Calculations on the band of the rock of NH3 bonded to Al (6 modes per cell) on AlN(0001) with 0.75 ML NH₂ and 0.25 ML NH₃ on the top-layer Al atoms (1.0 nm² supercell) with r²SCAN+rVV10 (remark: the slab has an unscreened polarization field) yield a portion of the band attributable to the stated motion of 75 %.
With PBE0-D3(BJ)/SMD//B3LYP-D4 with 12 explicit outer waters, we obtain for the reaction of [In(H₂O)₆]³⁺ with H₂NSO₃⁻ in water to give [In(H₂NSO₃)(H₂O)₅]²⁺ and H₂O (ligand, in any protonation state: sulfamate) (remark: the same calculation in ωB97M-V/SMD missed its lab check; the method's mean absolute error on like measurements is 2.2 log units) a log K for binding at 25 °C of 0.5.
Calculations on a Ga atom (with a share of the trapped electrons; neighbours O at 1.88, 1.88 and 1.88 Å; nearest metal In at 2.97 Å; 1.67 Å from the defect) at an O vacancy (charge 0; the missing O was bonded to 2 In and 1 Ga; nearest metals Ga at 1.7 Å, In at 1.9 Å, In at 2.0 Å, Ga at 3.7 Å and In at 3.7 Å) in amorphous In-Ga oxide (In:Ga = 1:1) with DFT-r2SCAN (remark: not checked against measurements; a learned potential made the glass; the structure isn't a minimum in HSE06; with the core hole its sign may differ) yield an initial-state ΔBE(Ga 1s) vs. the Ga mean in the defect-free film of 0.34 eV and an initial-state Ga 1s core-level shift (CLS) from the same atom's binding energy in the pristine structure of 0.47 eV.
With BEEF-vdW on rescaled rev-vdW-DF2 geometries, we obtain for substitutional Sb at the Si site 3.0 Å below the Co/Si-terminated CoSi(100) surface (remark: the same calculation in rev-vdW-DF2 missed its lab check on pure metals; the clean slab may be magnetic) a substitution energy E_sub with SbH₃ gas minus 3/2 H₂ as the Sb reservoir and solid Si as the Si reservoir of 1.19 eV.